Relaxed structures from a DFT study of the gas-phase protolysis Cu(acac)2 + HN(CH3)2 → Cu(N(CH3)2)(acac) + Hacac; Hacac: acetylacetone (enol), acac: acetylacetonate

They can include metastable forms and fragments. Learned potentials proposed many of the starting structures.

The reactants' complex (12 C, 1 Cu, 21 H, 1 N and 4 O atoms, doublet), relaxed in ωB97X-D3(BJ):
39
pbc="F F F"
Cu -0.327 0.267 0.206
C 0.737 -0.272 4.294
H 1.828 -0.226 4.154
H 0.414 0.717 4.654
H 0.495 -1.033 5.048
C 0.079 -0.543 2.959
O 0.359 0.287 2.042
C -0.77 -1.657 2.823
H -0.925 -2.293 3.695
C -1.457 -1.978 1.637
C -2.363 -3.189 1.613
H -2.39 -3.719 2.574
H -2.02 -3.876 0.823
H -3.381 -2.867 1.342
O -1.39 -1.335 0.548
C 1.06 4.139 -0.896
H 2.133 3.944 -0.746
H 0.7 4.675 -0.004
H 0.921 4.771 -1.783
C 0.327 2.819 -0.999
O 0.488 2.036 -0.015
C -0.457 2.555 -2.137
H -0.508 3.318 -2.914
C -1.204 1.375 -2.317
C -2.028 1.206 -3.574
H -1.69 0.301 -4.102
H -1.958 2.071 -4.247
H -3.079 1.043 -3.291
O -1.256 0.404 -1.506
C 1.778 -0.583 -1.986
H 0.956 -1.078 -2.525
H 1.739 0.489 -2.227
H 2.737 -1.001 -2.349
N 1.583 -0.769 -0.551
H 2.261 -0.22 -0.034
C 1.653 -2.167 -0.136
H 2.606 -2.655 -0.419
H 0.825 -2.72 -0.606
H 1.523 -2.235 0.954
